* shorted MIM capacitor with a wurtzite Ga₀.₆₇Sc₀.₃₃N(0001) dielectric and Pd(111) electrodes, t = 8 cation planes, ordered alloy with the scarcer cation in zigzag chains, fcc Pd with in-plane lattice set to the film's, abrupt interfaces, single ferroelectric domain, interface that P points away from: r²SCAN+rVV10 (remark: not checked against measurements) 2D density of N(film)···Pd(electrode) close contacts 10.6 per nm², shortest N(film)–Pd(electrode) distance 2.07 Å, mean interfacial bond length between film N and electrode Pd 2.08 Å, 2D density of Sc(film)···Pd(electrode) close contacts 14.1 per nm², shortest Sc(film)–Pd(electrode) distance 2.69 Å, mean interfacial bond length between film Sc and electrode Pd 3.38 Å